Computed values

When Mg replacing Al (MgAl) in AgZn2AlS4 (#121) is calculated with HSE06 hybrid DFT (remark: further charges may be stable), the (+/-) charge transition level above the VBM is 0.40 eV and the (+/-) charge transition level below the CBM is 2.69 eV.